According to HSE06+D3, PdSe2Br2Cl4 [P-1] has a calculated E_g of 2.72 eV.

According to r²SCAN, AuIn3 [Pmm2] has a mean density of states in a window of roughly ±0.2 eV centred on E_F of 0.406 states/eV per atom and a mean Fermi speed of 13.02 10⁵ m/s.

At the MACE-MPA-0 (machine-learned potential) level, RuRh3Al4 [P4/mmm] shows a bulk modulus B of 203 GPa.

At the RPA@r2SCAN level, Li2TlPO4 [I-42m] shows a formation energy per atom of -2.17 eV/atom.

At the HSE level, Sc4Cu3 [R-3m] shows a mean density of states in a window of roughly ±0.2 eV centred on E_F of 0.668 states/eV per atom.

According to DFT-LDA, IrCuZnAl [I-4m2] (on the lattice of IrCuZnGa) has a calculated E_g of 0.00 eV.

According to r2SCAN+D3(BJ)-ATM, Rb3KI4 [Cmmm] (-2% biaxial strain in the (001) plane) has a strain energy of 2.760 meV atom⁻¹ and an average in-plane stress (tensile positive) of -0.476 GPa.

According to MVS, MgRuSn2O6 [C2/m] has a mean density of states in a window of roughly ±0.2 eV centred on E_F of 0.309 states/eV per atom, a spin polarisation near the Fermi level of -69.53 % and a maximum site-projected spin moment of 0.516 μ_B.

According to r²SCAN, RbYSeTe [R3m] has a formation energy per atom of -1.85 eV/atom.

According to DFT-LDA, Mg3Ga2O6 [R3m] (biaxially strained by -2.4% in the (0001) plane) has a calculated E_g of 2.93 eV.

At the HSEsol level, scheelite-type gadolinium vanadate shows a maximum site-projected spin moment of 6.949 μ_B.

At the OFR2 level, HfFeIrIn [F-43m] (biaxially strained by -2.4% in the (110) plane) shows a mean density of states in a window of roughly ±0.2 eV centred on E_F of 0.206 states/eV per atom, a mean Fermi speed of 2.296 10⁵ m/s, a strain energy of 24.25 meV atom⁻¹ and an average in-plane stress (tensile positive) of -10.61 GPa.

According to r²SCAN, NdOs2Al2B [P4/mmm] has a formation energy per atom of -0.56 eV/atom.

At the PET-OMAD-S (machine-learned potential) level, HfRuN2 [Pmma] shows a min. optical phonon freq. at Γ (imag. as negative) of 95.99 1/cm.

According to HSE06+BSE, K2H6GeO6 [R-3] (lattice fixed to that of K2H6PbO6) has an E_B of the lowest-lying direct exciton of 1.187 eV, an energy of the lowest optically active exciton of 4.835 eV and a 589 nm refractive index with excitonic contributions included of 1.636.

At the PET-OMAD-S (machine-learned potential) level, InAl2P2Sb [P3m1] shows a formation energy per atom of -0.26 eV/atom.